Computed values

crystal	space group	system	theory	remark	result
Ba2As	I4/mmm	(100) surface, 9.8 Å thin film	optB88-vdW	-	density of states within about 0.2 eV of the Fermi energy 0.673 states/eV per atom
KLiZnTe2	C2/m	(100) surface, 12.0 Å film	LDA	-	IP 4.18 eV
Pt2AgGa2	P4/mbm	neutral Pt vacancy (V_Pt), 30-atom supercell, referenced to the pure elements	PBEsol	-	energy of formation 1.56 eV
BaScAs	P4/nmm	Sb incorporated on the As sublattice (Sb_As), 1 out of 8	PBEsol	-	substitutional energy 0.54 eV
IrPtCo6Ni2	Pm	-	PBEsol	-	ΔHf 0.07 eV per atom
ScV2	I4/mmm	(110) surface, 9.0 Å thin film	PBEsol	-	density of states within about 0.2 eV of the Fermi energy 1.366 states/eV per atom
SrInN	-	(100) film, film thickness ~10 Å, plane indexed on the ordered lattice, Li replacing the outermost In atoms	HSE06	doubtful: the run may have ended in a false, metastable or unconverged electronic or spin state	density of states within about 0.2 eV of the Fermi energy 0.486 states/eV per atom
TaNi4Ga	C2/m	(100) surface, 8.5 Å thin film	optB88-vdW	-	density of states within about 0.2 eV of the Fermi energy 0.666 states/eV per atom